DFT results

MS0 gives Sb2ScBiSe3Te3 in Pm (remark: doubtful: it includes the strain energy of another functional's geometry) an energy of mixing from Sb2Sc2Se3Te3 and Sb2Bi2Se3Te3 in the R3m structure of -7.691 meV/atom.